Computed values

PrSiS3 in P2_1/c by r2SCAN+rVV10 -> shear modulus μ 28 GPa, Young modulus 71 GPa
AgCrP2S6 in R3 by r2SCAN -> shear modulus μ 11 GPa, Young modulus 31 GPa
Rb2Mg3Te4 in C222 by r2SCAN+rVV10 -> shear modulus μ 10.9 GPa, Young modulus 27.8 GPa
RaBeSiS4 in I222 by r2SCAN -> shear modulus μ 19 GPa, Young modulus 49 GPa
KNaCaCuO2 in I-4m2 by r2SCAN -> shear modulus μ 24 GPa, Young modulus 63 GPa
Ba3Mn7O10 in Cmcm by r2SCAN+U -> shear modulus μ 49 GPa, Young modulus 128 GPa
hexagonal Fe3Sn by r2SCAN -> shear modulus μ 51 GPa, Young modulus 134 GPa
LiVF6 in R-3 by r2SCAN -> shear modulus μ 20 GPa, Young modulus 42 GPa